Computed values

Calculations on a Se_F center (site 1 of 3) in cryolite-type Na3ScF6 (1-in-24 replacement) with vdW-DF2 yield a total magnetic moment per cell of 1 Bohr magnetons and a maximum spin magnetic moment on a single atom of 0.785 Bohr magnetons.
Calculations on CrB-type YSi with v2-sregTM yield a DOS near E<sub>F</sub> (about ±0.4 eV) of 0.529 states/eV per atom.
Calculations on Zn substituting for Si in Mn5Si3-type Zr5Si3 (space group P63/mcm) (1 in 12) with r²SCAN (remark: doubtful) yield a substitution energy of 1.72 eV.
With PET-MAD-S 1.6 (machine-learned potential), we obtain for In<sub>6</sub>NSb<sub>3</sub>As<sub>2</sub> (space group Cm, monoclinic) a cell volume per atom of 28.7 Å3/atom.
With r²SCAN, we obtain for the (11-20) surface of MnAgSe<sub>2</sub> (space group P-3m1, trigonal) (3.8 Å thick film) a vacuum work function of 5.55 eV.
With r²SCAN, we obtain for the neutral point defect Va<sub>Zr</sub> in AlZr<sub>4</sub>As (space group P4/mcc, tetragonal) (24-atom cell, chemical potentials of the pure elements) a formation enthalpy of 3.78 eV.
With SevenNet-l3i5 (machine-learned potential), we obtain for Ru<sub>5</sub>Cr<sub>8</sub> (space group R-3m, rhombohedral) an enthalpy of formation of 0.03 eV/atom.
Calculations on the neutral point defect N<sub>i</sub> in LaBaNO (space group Pmc2<sub>1</sub>, orthorhombic) (32-atom simulation cell) with r²SCAN (remark: doubtful: it relaxed to a cell whose proportions differ from the given one's by over 8%) yield a total magnetic moment per cell of 1 Bohr magnetons and a maximum spin magnetic moment on a single atom of 0.184 Bohr magnetons.
With MS-B86bl, we obtain for AuNi<sub>3</sub>Sr<sub>2</sub>Sb<sub>4</sub> (space group C222, orthorhombic) a DOS near E<sub>F</sub> (about ±0.4 eV) of 0.491 states/eV per atom.
With HSE, we obtain for Pb<sub>3</sub>SnSe<sub>2</sub>Te<sub>2</sub> (space group Fmm2, orthorhombic) (remark: doubtful: it includes the strain energy of another functional's geometry) an E<sub>mix</sub> (ref. Pb<sub>2</sub>SeTe and Sn<sub>2</sub>SeTe, both Pmm2) of -8.541 meV/atom.
Calculations on SnY<sub>2</sub>CaN (space group P4/mmm, tetragonal) with v2-sregTM yield a DOS near E<sub>F</sub> (about ±0.4 eV) of 0.415 states/eV per atom.
Calculations on Li substituting for Ga in Zr4GaSi (space group I422) (1 in 4) with HSE yield a substitution energy of 2.53 eV.
Calculations on a neutral Al interstitial in Ga7AlN6P2 (space group P3m1) (48-atom cell) with optB88-vdW yield a DOS near E<sub>F</sub> (about ±0.4 eV) of 0.071 states/eV per atom.
With DFT-LDA, we obtain for the point defect Sb<sub>As</sub> in InB<sub>2</sub>P<sub>2</sub>As (space group P3m1, trigonal) (1/4 substitution) (remark: doubtful: it includes the strain energy of another functional's geometry) a substitution energy of 0.79 eV.
With r²SCAN, we obtain for the (11-20) surface of PbMgSSe (space group P-6m2, hexagonal) (7.9 Å thick film) a VBM depth below vacuum of 5.41 eV.
With PBEsol+DMFT, we obtain for a 2D slab of PVS<sub>4</sub> (space group C2/m, monoclinic) (1-layer-thick film) a maximum PM-phase persistent d-shell moment of 1.555 Bohr magnetons and a highest instantaneous on-site magnetic moment of the d electrons of 2.226 Bohr magnetons.